First-principles data

r²SCAN predicts that Sr₃AlGe₂ (Pnma) has a net magnetization of 0.00 μB/atom.

r2SCAN+rVV10 shifted to the HSE06 gap predicts that C₁₂H₁₁Cl₂N₃Zn (P1̄) has an absorption coefficient at 589 nm from direct transitions of 0.57 per μm and an ideal solar cell efficiency η (thickness L = 0.5 μm, direct absorption) of 13.4 %.

r2SCAN + SOC predicts that Ba₃P₁₄ (P2₁/c) has a Seebeck coefficient α at 900 K without doping of -592 μV/K.

r2SCAN+rVV10 predicts that CuInTe₂ (copper indium ditelluride) (Pmn2₁) has a u_rms(Cu) along a at 298 K of 0.132 angstrom, an RMS atomic displacement (Cu, b axis, 298 K) of 0.145 angstrom, a r.m.s. amplitude of thermal vibration of Cu along the c-axis at T = 298 K of 0.141 angstrom, a u_rms(In) along a at 298 K of 0.136 angstrom, an RMS atomic displacement (In, b axis, 298 K) of 0.124 angstrom and a r.m.s. amplitude of thermal vibration of In along the c-axis at T = 298 K of 0.133 angstrom.

HSE06 + SOC gives Sr2Zn2O2TeS (P3m1) a σ_a/τ (undoped, 600 K) of 1.8e-05 ×10¹⁸ per Ω m s and a c-axis electrical conductivity per relaxation time σ/τ of the undoped material at 600 K of 2.6e-06 ×10¹⁸ per Ω m s.

r2SCAN+rVV10 gives double-layer FeSe (remark: this method failed a lab check: work of separation) a work of separation W_sep of 0.297 J m-2.

r2SCAN+rVV10 predicts that KCeHg₂Br₈ (P1̄) has a magnitude of C_Q(Hg) of 353 MHz and a highest ν_NQR(Hg) of 179 MHz.

r2SCAN+U predicts that SrV₆O₁₁ (P2₁/m) has a saturation magnetization of 0.37 T.